Simulation summary

aqueous [Ba(H2SiO4)(H2O)8] complex, distorted capped square antiprismatic, singlet, ligand bound by 1 O, protonated at O ×2; ligand, in any protonation state: silicate; ωB97M-V/SMD//B3LYP-D4 with no outer waters; ligand O–Ba Wiberg bond order 0.04; Ba–H₂O Wiberg bond order (highest value) 0.04